Calculated properties

According to LDA, nitrogen-site selenium in zinc blende gallium nitride (on 1 of 16 sublattice sites) (remark: doubtful) has a substitution energy of 3.1 eV.

According to MACE-MPA-0 (machine-learned potential), the ScIrSi₃(100) surface (#107) (8.1-Å-thick slab) has a surface energy per unit area of 1.2 J m⁻².